According to r2SCAN+rVV10, a C atom (bonded to 3 H and Al; one of 2 alike) of intact adsorbed AlMe2(OiPr) on (2×1)-reconstructed Si(100) surface with one Si–NH2 and one Si–H per dimer, all Si–NH2 on the same side of the row (coverage 0.85 per nm²) has a shortest C–H bond length of 1.09 Å, a distance from C to its farthest bonded H neighbor of 1.10 Å, a r(C-Al) of 1.97 Å and a perpendicular height above the outermost heavy atom of the adsorbate-free substrate of 2.6 Å.
At the r2SCAN+rVV10 level, a C atom (in C2H6Ga; bonded to 3 H and Ga; one of 2 alike) of reacted GaMe3 (split into C2H6Ga (on As) and CH3 (on Ga)) on clean In0.5Ga0.5As(110) surface (coverage 0.69 per nm²) (remark: the alloy is an ordered stand-in; other products may be lower) shows a shortest C–H bond length of 1.09 Å, a distance from C to its farthest bonded H neighbor of 1.10 Å, a r(C-Ga) of 1.95 Å and a perpendicular height above the outermost heavy atom of the adsorbate-free substrate of 1.8 Å.
According to r2SCAN+rVV10, a C atom (in C2H6NSb; bonded to 3 H and N; one of 2 alike) of the adsorbed product of the step O-Sb(NMe2)2* + H → O-Sb(NMe2)* + HNMe2 (earlier: Sb(NMe2)3 binds at O-H and loses NMe2 as HNMe2) on α-cristobalite SiO2(101) with 4.9 single silanols per nm² (coverage 0.61 per nm²) (remark: the product may have lower forms) has a shortest C–H bond length of 1.09 Å, a distance from C to its farthest bonded H neighbor of 1.10 Å, a r(C-N) of 1.45 Å and a perpendicular height above the outermost heavy atom of the adsorbate-free substrate of 1.2 Å.
According to r2SCAN+rVV10, a C atom (in C8H20N2OTa; bonded to 2 H, N and C; one of 2 alike) of the adsorbed product of the step O-Ta(NtBu)(NEt2)2* + H2O → O-Ta(NtBu)(NEt2)(OH)* + HNEt2 (earlier: Ta(NtBu)(NEt2)3 binds at O-H and loses NEt2 as HNEt2) on hydroxylated (-111) surface of monoclinic HfO2 with 2.3 terminal and 2.3 bridging OH groups per nm² (coverage 0.76 per nm²) (remark: the product may have lower forms) has a shortest C–H bond length of 1.09 Å, a distance from C to its farthest bonded H neighbor of 1.10 Å, a r(C-N) of 1.47 Å, an internuclear distance of the carbon-carbon bond of 1.52 Å and a perpendicular height above the outermost heavy atom of the adsorbate-free substrate of 3.1 Å.
At the r2SCAN+rVV10 level, a C atom (in C6H18N3Sn; bonded to 3 H and N; C-N 1.45 Å; one of 4 alike) of reacted Sn(NMe2)4 (split into C6H18N3Sn (on In) and C2H6N (on P)) on clean InP(110) surface (coverage 0.68 per nm²) (remark: other products may be lower) shows a shortest C–H bond length of 1.09 Å, a distance from C to its farthest bonded H neighbor of 1.10 Å and a perpendicular height above the outermost heavy atom of the adsorbate-free substrate of 5.7 Å.
At the r2SCAN+rVV10 level, a C atom (bonded to 2 H, C and S) of intact adsorbed EtSH on bare Ta(110) surface (coverage 0.81 per nm²) (remark: at best metastable, as a reacted form is lower) shows a shortest C–H bond length of 1.09 Å, a distance from C to its farthest bonded H neighbor of 1.10 Å, an internuclear distance of the carbon-carbon bond of 1.51 Å, a r(C-S) of 1.85 Å and a perpendicular height above the outermost heavy atom of the adsorbate-free substrate of 3.4 Å.
According to r2SCAN+rVV10, a C atom (in C2H6Al; bonded to 3 H and Al) of reacted AlHMe2 (split into C2H6Al (on Si and Ti) and H (on Si and Ti)) on bare C54-TiSi2(001) (coverage 0.64 per nm²) (remark: the thin slab distorts; the surface is metastable, as it has a lower form; other products may be lower) has a shortest C–H bond length of 1.09 Å, a distance from C to its farthest bonded H neighbor of 1.11 Å, a r(C-Al) of 1.99 Å and a perpendicular height above the outermost heavy atom of the adsorbate-free substrate of 2.8 Å.
At the r2SCAN+rVV10 level, a C atom (in CH3; bonded to 3 H, and to Si of the surface) of reacted SiMe3Cl (split into C2H6ClSi (on C and Si) and CH3 (on Si)) on bare 4H-SiC(11-20) (coverage 0.93 per nm²) (remark: other products may be lower) shows a shortest C–H bond length of 1.09 Å, a distance from C to its farthest bonded H neighbor of 1.10 Å, a length of the C-Si bond to the substrate of 1.88 Å and a perpendicular height above the outermost heavy atom of the adsorbate-free substrate of 1.7 Å.
According to r2SCAN+rVV10, a C atom (bonded to 3 H and B, and to Ti of the surface; one of 2 alike) of intact adsorbed BMe3 on clean TiN(100) surface (coverage 0.86 per nm²) has a shortest C–H bond length of 1.09 Å, a distance from C to its farthest bonded H neighbor of 1.10 Å, a r(C-B) of 1.67 Å, a length of the C-Ti bond to the substrate of 2.46 Å and a perpendicular height above the outermost heavy atom of the adsorbate-free substrate of 2.3 Å.
At the r2SCAN+rVV10 level, a C atom (bonded to 3 H and C, and to Ru of the surface) of intact adsorbed W(NtBu)2(NMe2)2 on bare Ru(0001) surface (coverage 0.63 per nm²) (remark: partly dissociated, with a bond stretched by over 18%; at best metastable, as a reacted form is lower) shows a shortest C–H bond length of 1.09 Å, a distance from C to its farthest bonded H neighbor of 1.13 Å, an internuclear distance of the carbon-carbon bond of 1.52 Å, a length of the C-Ru bond to the substrate of 2.59 Å and a perpendicular height above the outermost heavy atom of the adsorbate-free substrate of 2.6 Å.
According to r2SCAN+rVV10, a C atom (bonded to 3 H and O; one of 4 alike) of intact adsorbed Ti(OMe)4 on (111) surface of iridium with 25% of its fcc hollows occupied by oxygen in a 2×2 superstructure (coverage 0.98 per nm²) (remark: a bond of the surface opens) has a shortest C–H bond length of 1.09 Å, a distance from C to its farthest bonded H neighbor of 1.10 Å, a r(C-O) of 1.42 Å and a perpendicular height above the outermost heavy atom of the adsorbate-free substrate of 1.7 Å.
According to r2SCAN+rVV10, a C atom (in a molecule with no bond to the surface; bonded to 3 H and N; one of 4 alike) of intact adsorbed W(NtBu)2(NMe2)2 on surface-hydroxylated (0001) α-Al2O3 (areal density of bridging OH = 15.3 nm⁻²) (coverage 0.73 per nm²) has a shortest C–H bond length of 1.09 Å, a distance from C to its farthest bonded H neighbor of 1.10 Å, a r(C-N) of 1.46 Å and a perpendicular height above the outermost heavy atom of the adsorbate-free substrate of 3.2 Å.
According to r2SCAN+rVV10, a C atom (bonded to 3 H and N; one of 2 alike) of intact adsorbed HNMe2 on clean monoclinic ZrO2(-111) surface (coverage 0.75 per nm²) has a shortest C–H bond length of 1.09 Å, a distance from C to its farthest bonded H neighbor of 1.10 Å, a r(C-N) of 1.47 Å and a perpendicular height above the outermost heavy atom of the adsorbate-free substrate of 2.1 Å.
At the r2SCAN+rVV10 level, a C atom (in CH3Al; bonded to 3 H and Al) of the adsorbed product of the step AlMe2* → AlMe* + Me* (earlier: AlMe3 monomer dissociates at its bond to Me) on bare anatase-phase TiO2 (101) substrate (coverage 0.86 per nm²) (remark: the product may have lower forms) shows a shortest C–H bond length of 1.09 Å, a distance from C to its farthest bonded H neighbor of 1.10 Å, a r(C-Al) of 1.95 Å and a perpendicular height above the outermost heavy atom of the adsorbate-free substrate of 2.0 Å.
According to r2SCAN+rVV10, a C atom (bonded to 3 H and N; one of 6 alike) of intact adsorbed Ga(NMe2)3 on amorphous InGaZnO4 with 6.9 OH per nm² (coverage 0.86 per nm²) (remark: one small patch, and a learned potential made the glass; the surface is metastable, as it has a lower form; a bond of the surface opens) has a shortest C–H bond length of 1.09 Å, a distance from C to its farthest bonded H neighbor of 1.10 Å, a r(C-N) of 1.47 Å and a perpendicular height above the outermost heavy atom of the adsorbate-free substrate of 2.4 Å.
According to r2SCAN+rVV10, a C atom (in a molecule with no bond to the surface; bonded to 2 H, C and Ga; one of 3 alike) of intact adsorbed GaEt3 on bare Rh(111) surface (coverage 1.01 per nm²) (remark: at best metastable, as a reacted form is lower) has a shortest C–H bond length of 1.11 Å, a distance from C to its farthest bonded H neighbor of 1.13 Å, an internuclear distance of the carbon-carbon bond of 1.52 Å, a r(C-Ga) of 1.98 Å and a perpendicular height above the outermost heavy atom of the adsorbate-free substrate of 2.7 Å.
At the r2SCAN+rVV10 level, a C atom (in C12H29N3Ta; bonded to 2 H, N and C; one of 4 alike) of the adsorbed product of the step O-H* + Ta(NtBu)(NEt2)3 → O-Ta(NtBu)(NEt2)2* + HNEt2 on Ta2O5 (amorphous, 4.7 surface OH per nm²) (coverage 0.79 per nm²) (remark: one small patch, and a learned potential made the glass; the surface is metastable, as it has a lower form; the product may have lower forms) shows a shortest C–H bond length of 1.09 Å, a distance from C to its farthest bonded H neighbor of 1.10 Å, a r(C-N) of 1.46 Å, an internuclear distance of the carbon-carbon bond of 1.52 Å and a perpendicular height above the outermost heavy atom of the adsorbate-free substrate of 0.6 Å.